With SCAN, we obtain for Cr5 Ga2 Ti1 in P4̄m2 a density of states within about 0.2 eV of the Fermi level of 0.676 states/eV per atom. Calculations on Mo5 Ta1 in Cmmm with DFT-PBEsol yield a density of states within about 0.2 eV of the Fermi level of 0.516 states/eV per atom.